At the r²SCAN+U level, cubic Sr₃LaFe₄O₁₂ (space group Im3̄m) shows a Re(ε) at 633 nm of 3.9 and an imaginary part of the dielectric function at 633 nm of 2.4.
At the r²SCAN level, monoclinic ScNb₅C₃ (space group C2/m) shows a Re(ε) at 633 nm of 4.2 and an imaginary part of the dielectric function at 633 nm of 20.
According to r²SCAN, orthorhombic V₂Mo (space group Fmmm) has a Re(ε) at 633 nm of -1.8 and an imaginary part of the dielectric function at 633 nm of 27.
According to r²SCAN, orthorhombic Y₂NiIr₂ (space group Immm) has a Re(ε) at 633 nm of -1.3 and an imaginary part of the dielectric function at 633 nm of 20.
At the r²SCAN+rVV10 level, tetragonal La₅Al₄Br₄ (space group I4/mcm) shows a Re(ε) at 633 nm of 3.3 and an imaginary part of the dielectric function at 633 nm of 14.
According to r²SCAN, tetragonal SrRhPdGa₂ (space group P4/nmm) has a Re(ε) at 633 nm of -8.7 and an imaginary part of the dielectric function at 633 nm of 13.
At the r²SCAN level, orthorhombic La₃AlGe (space group Fmmm) shows a Re(ε) at 633 nm of 0.98 and an imaginary part of the dielectric function at 633 nm of 24.
At the r²SCAN level, hexagonal MgCu₂Al (space group P6₃/mmc) shows a Re(ε) at 633 nm of -4.5 and an imaginary part of the dielectric function at 633 nm of 30.
At the r²SCAN level, Pt3Ga2 (space group P63/mmc) shows a Re(ε) at 633 nm of 8.5 and an imaginary part of the dielectric function at 633 nm of 24.
According to r²SCAN, La2MgNi2 (space group P4/mbm) has a Re(ε) at 633 nm of -5.2 and an imaginary part of the dielectric function at 633 nm of 18.
At the r²SCAN level, Y3Cu2Zn (space group P4/mmm) shows a Re(ε) at 633 nm of -0.80 and an imaginary part of the dielectric function at 633 nm of 9.9.
At the r²SCAN level, Sc8C3OS4 (space group R-3m) shows a Re(ε) at 633 nm of 9.7 and an imaginary part of the dielectric function at 633 nm of 3.5.